Task: estimate the PBEsol ΔSCF on r²SCAN geometries result for Au on Si's site next to interstitial Li in diamond cubic Si in Fd-3m (charge -2, atom: Li with 1 Au at 2.40 Å and 9 Si at 2.48 to 2.76 Å, part of the defect) (remark: such values missed their lab check, which had only other elements; one k-point can split like atoms by about 0.3 eV).
Answer: Li 1s core-level binding energy shift relative to interstitial Li in charge state +1 -1.66 eV